Computed values

According to MACE-MPA-0 (machine-learned potential), Hf₃MnPd₁₂ (P4/mmm, #123) has an atomic volume of 16 Å³ per atom.